Mo((CH3)3CN)2(N(CH3)2)2 adsorbed on Si-terminated hexagonal MoSi2(10-11) by rev-vdW-DF2 (remark: some starts fell apart, so it may be short-lived) => closest Mo(ads)–Si(surf) contact 2.82 Å, shortest molybdenum-molybdenum bond from adsorbate to surface 3.19 Å, closest N(ads)–Si(surf) contact 1.74 Å, longest C-C bond length in the adsorbate 1.55 Å, r_max(Mo–N), adsorbate-internal bonds 2.40 Å, r_max(C–N), adsorbate-internal bonds 1.51 Å
reduced-density amorphous InGaZnO4 (ρ = 4.75 g cm⁻³), O atom (bonded to 1 In and 2 Ga at 1.89 to 2.15 Å), defect-free, quenched sample 2 by r2SCAN with semicore states (remark: such values missed their lab check; a learned potential made the glass) => ¹⁷O QCC (C_Q) 4.03 MHz
wurtzite GaN with Y on 16.7% of the cation sites, (0001) film at +2% biaxial strain, one quasi-random Ga40Y8N48 cell by DFT (PBEsol) (remark: not checked against measurements) => c-axis longitudinal speed of sound under open-circuit conditions 6.78 km/s
gas-phase insertion reaction of SiF2 with NbBr5 giving Nb(SiBrF2)Br4 by ωB97X-D3(BJ) => charge on the niobium centre in the product by Hirshfeld partitioning 0.50 e, charge on the silicon centre in the product by Hirshfeld partitioning 0.30 e
amorphous In-Ga mixed oxide with a molar In-to-Ga ratio of 1:1, O atom (bonded to 4 In; 2.99 Å from the defect) at an O vacancy holding one H (charge +1; as H on metal; the missing O was bonded to 3 In; nearest metals In at 2.0 Å, In at 2.1 Å, In at 2.5 Å, Ga at 3.2 Å and In at 3.5 Å) by DFT (r2SCAN) (remark: such values missed their lab check; a learned potential made the glass) => ¹⁷O QCC (C_Q) 1.56 MHz, asymmetry η_Q of the quadrupole coupling tensor 0.70
α-quartz SiO2(0001) slab terminated with 9.7 fluorine atoms per nm², etch step (*O)2SiF2 + HCl(g) → (*O)SiClF2 + *OH (HCl breaking the Si-O back bond), 1.44 nm² cell by rev-vdW-DF2//r2SCAN+rVV10 (remark: not checked against measurements) => initial-state adsorption energy E_ad (negative for binding) -0.17 eV, product energy minus the sum of the isolated reactant energies 0.60 eV, reaction energy from separated reactants to product at the most favorable site found 0.16 eV
gas-phase reaction InMe2(O2CH) → InHMe2 + CO2 by r2SCAN-D4//PBE0-D3(BJ) (remark: not checked against measurements) => one-step enthalpy of the transition state relative to the reactants at 298 K 132.7 kJ/mol
fluorinated (-111) facet of m-HfO2 (θ_F = 18.3 nm⁻²), surface Hf atom (bonded to 3 O and 4 F, and to O of the adsorbate; 2.1 Å below the adsorbate-free surface's top heavy atom) beside intact adsorbed hexafluoroacetylacetone (enol), coverage 0.76 per nm² by r2SCAN ΔSCF on r2SCAN+rVV10 geometries (remark: its lab check passed, but had no case like this; the surface is metastable, as it has a lower form; its calibration, in a metal, may not carry over; a bond of the surface opens; less sure for a transition metal in a compound) => Hf 4f7/2 binding energy (referenced to the vacuum level of the adsorbate-free surface, calibrated to one measured line) 24.91 eV